First-principles data

r²SCAN predicts that ScNiAs in R3m (no spin) has a formation energy from the elements of -1.06 eV/atom. r²SCAN gives V2Mn2FeB2 in Pmmn, orthorhombic a maximum local moment m_max of 3.54 μB, a saturation magnetization of 0.00 T and a magnitude of the spin polarization at the Fermi level of 0.0 %. r2SCAN+U predicts that BaPr2NiO5 in Immm (remark: 4f moments left out) has a net spin moment of 0.00 μB/atom. r²SCAN predicts that TiPt2Be in P63/mmc, hexagonal has a shear elastic modulus of 50 GPa and a modulus of elasticity in tension of 139 GPa. PBEsol gives FeVTe in F-43m, cubic a net spin moment of 0.33 μB/atom. r2SCAN+rVV10 predicts that LiSrScTe3 in Cmcm, orthorhombic has a formation energy from the elements of -1.56 eV/atom. HSE06 predicts that TaO2Br2 in P-1 has a calculated energy gap of 1.68 eV. r²SCAN predicts that Lu2H2TeSe in P3m1 has a mass density of 9.06 g cm⁻³, an E_hull (compound itself excluded from the hull) of 29 meV/atom and an atomization energy per atom of 4.36 eV/atom. r²SCAN predicts that LiNi2H3 in C2/c, monoclinic has a formation energy from the elements of -0.18 eV/atom. r²SCAN gives TaCoCuAl4 in P4/mmm, tetragonal a mass density of 6.71 g cm⁻³, an atomization energy per atom of 4.77 eV/atom and a DOS at the Fermi level of 0.27 per eV per atom. r²SCAN gives Ba6ZnN3 in P63/m a V/N of 33.3 Å3/atom. HSE06 gives MnSc2CrO6 in P21/c a calculated energy gap of 3.45 eV. r2SCAN+U+rVV10 gives MnVI5 in P-1, triclinic a maximum local moment m_max of 4.59 μB, a saturation magnetization of 0.34 T and an energy change from FM to the most stable non-FM ordering of 1 meV per magnetic atom. r²SCAN gives GdAuSi in P63/mmc, hexagonal a shear elastic modulus of 49 GPa and a modulus of elasticity in tension of 127 GPa. r²SCAN gives SrLaCl3 in Cmmm, orthorhombic a mass density of 3.48 g cm⁻³ and an atomization energy per atom of 4.16 eV/atom. r²SCAN predicts that CuPdF4 in C2/m, monoclinic has a net spin moment of 0.17 μB/atom. r2SCAN+rVV10 gives MgWTe2Cl2 in P3m1, trigonal a net spin moment of 0.00 μB/atom. r²SCAN gives Ba2Ru2O7 in C2, monoclinic a maximum altermagnetic splitting ΔE_max of 0.14 eV, an average AM spin splitting of 0.038 eV and an E(lowest non-altermagnetic order) − E(lowest altermagnetic order) of 3.6 meV per magnetic atom. r2SCAN+U predicts that La2AlVO6 in P21/c, monoclinic has a V/N of 11.5 Å3/atom. PBEsol predicts that UBe2C2 in P-3m1, trigonal has a non-f band gap (PBEsol, valence from the Hubbard-I limit) of 0.0 eV. r2SCANh gives SrBe4O5 in C2, monoclinic a calculated direct band gap of 5.93 eV. r²SCAN gives Li2ScPS in P-3m1, trigonal a shear elastic modulus of 46 GPa and a modulus of elasticity in tension of 111 GPa. r2SCAN+rVV10 predicts that Cs2BiAuF6 in Fm-3m has a V/N of 20.5 Å3/atom. PBE gives HfVW in P3m1, trigonal a V/N of 17.4 Å3/atom.